DFT results

* HfMoN (P4/nmm): DFT (r2SCAN) mass that the first step takes up as Al 1.4 %
* tetragonal AuTl₂ (I4/mcm): DFT (r2SCAN) mass that the first step takes up as Al 2.5 %